First-principles data

r2SCAN+U+rVV10 run on hexagonal CsCoCl3 (#194) finished: main component Vzz of the EFG tensor at Cs = 3.44 ×10²¹ V/m², EFG asymmetry parameter η at the Cs site = 0.00, abs(CQ) for Cs = 0.285 MHz, highest Cs NQR frequency = 0.061 MHz, main component Vzz of the EFG tensor at Co = 8.51 ×10²¹ V/m², EFG asymmetry parameter η at the Co site = 0.00
r2SCAN run on triclinic Na2Li8U11W2O44 (#2) finished: main component Vzz of the EFG tensor at Na = -0.83 ×10²¹ V/m², EFG asymmetry parameter η at the Na site = 0.34, abs(CQ) for Na = 2.08 MHz, highest Na NQR frequency = 1.06 MHz, main component Vzz of the EFG tensor at W = 42.6 ×10²¹ V/m², EFG asymmetry parameter η at the W site = 0.25
r2SCAN+rVV10 run on rhombohedral Ba3Y3ScTe8 (#166) finished: main component Vzz of the EFG tensor at Sc = -0.16 ×10²¹ V/m², EFG asymmetry parameter η at the Sc site = 0.00, abs(CQ) for Sc = 0.860 MHz, highest Sc NQR frequency = 0.184 MHz
r2SCAN run on tetragonal Sr2Zn4In3Ga (#115) finished: main component Vzz of the EFG tensor at Sr = 2.20 ×10²¹ V/m², EFG asymmetry parameter η at the Sr site = 0.12, abs(CQ) for Sr = 16.2 MHz, highest Sr NQR frequency = 2.70 MHz, main component Vzz of the EFG tensor at Ga = -4.51 ×10²¹ V/m², EFG asymmetry parameter η at the Ga site = 0.00
r2SCAN run on tetragonal CoPt4Cu (#123) finished: main component Vzz of the EFG tensor at Co = -6.10 ×10²¹ V/m², EFG asymmetry parameter η at the Co site = 0.00, abs(CQ) for Co = 62.0 MHz, highest Co NQR frequency = 13.3 MHz, main component Vzz of the EFG tensor at Cu = -1.14 ×10²¹ V/m², EFG asymmetry parameter η at the Cu site = 0.00
r2SCAN+U run on monoclinic Ac2MgCrO6 (#14) finished: main component Vzz of the EFG tensor at Mg = -0.70 ×10²¹ V/m², EFG asymmetry parameter η at the Mg site = 0.80, abs(CQ) for Mg = 3.35 MHz, highest Mg NQR frequency = 0.917 MHz, main component Vzz of the EFG tensor at Cr = -9.19 ×10²¹ V/m², EFG asymmetry parameter η at the Cr site = 0.11
r2SCAN run on orthorhombic La2Cu2In (#65) finished: main component Vzz of the EFG tensor at La = -3.36 ×10²¹ V/m², EFG asymmetry parameter η at the La site = 0.18, abs(CQ) for La = 16.7 MHz, highest La NQR frequency = 3.57 MHz, main component Vzz of the EFG tensor at Cu = 6.75 ×10²¹ V/m², EFG asymmetry parameter η at the Cu site = 0.34
r2SCAN run on trigonal Sr3YTi2O9 (#164) finished: main component Vzz of the EFG tensor at Y = -6.77 ×10²¹ V/m², EFG asymmetry parameter η at the Y site = 0.00, main component Vzz of the EFG tensor at Ti = 0.89 ×10²¹ V/m², EFG asymmetry parameter η at the Ti site = 0.00, abs(CQ) for Ti = 5.33 MHz, highest Ti NQR frequency = 1.14 MHz
r2SCAN+rVV10 run on monoclinic Cs3Ce2AcSe6 (#12) finished: main component Vzz of the EFG tensor at Ac = 13.9 ×10²¹ V/m², EFG asymmetry parameter η at the Ac site = 0.03
r2SCAN run on hexagonal HfNiPdAl (#186) finished: main component Vzz of the EFG tensor at Al = 3.90 ×10²¹ V/m², EFG asymmetry parameter η at the Al site = 0.00, abs(CQ) for Al = 13.8 MHz, highest Al NQR frequency = 4.15 MHz
r2SCAN run on tetragonal BaZn2GaSi (#107) finished: main component Vzz of the EFG tensor at Ba = 4.88 ×10²¹ V/m², EFG asymmetry parameter η at the Ba site = 0.00, abs(CQ) for Ba = 27.9 MHz, highest Ba NQR frequency = 13.9 MHz, main component Vzz of the EFG tensor at Zn = -3.26 ×10²¹ V/m², EFG asymmetry parameter η at the Zn site = 0.39
r2SCAN+rVV10 run on orthorhombic CsZnAlAs2 (#67) finished: main component Vzz of the EFG tensor at As = 5.19 ×10²¹ V/m², EFG asymmetry parameter η at the As site = 0.22, abs(CQ) for As = 39.0 MHz, highest As NQR frequency = 19.7 MHz
r2SCAN run on tetragonal Pd5SbP (#123) finished: main component Vzz of the EFG tensor at Sb = 5.18 ×10²¹ V/m², EFG asymmetry parameter η at the Sb site = 0.00, abs(CQ) for Sb = 68.0 MHz, highest Sb NQR frequency = 20.4 MHz, main component Vzz of the EFG tensor at P = 0.69 ×10²¹ V/m², EFG asymmetry parameter η at the P site = 0.00
r2SCAN+rVV10 run on triclinic C7H12Cl3NO4 (#2) finished: main component Vzz of the EFG tensor at N = 2.69 ×10²¹ V/m², EFG asymmetry parameter η at the N site = 0.25, abs(CQ) for N = 1.33 MHz, highest N NQR frequency = 1.08 MHz
r2SCAN+rVV10 run on trigonal ordered MoSe1.5S0.5 (#156) finished: main component Vzz of the EFG tensor at S = -5.50 ×10²¹ V/m², EFG asymmetry parameter η at the S site = 0.00, abs(CQ) for S = 9.23 MHz, highest S NQR frequency = 4.61 MHz
r2SCAN run on tetragonal Mg2Au2Sb (#127) finished: main component Vzz of the EFG tensor at Mg = 1.65 ×10²¹ V/m², EFG asymmetry parameter η at the Mg site = 0.49, abs(CQ) for Mg = 7.94 MHz, highest Mg NQR frequency = 2.29 MHz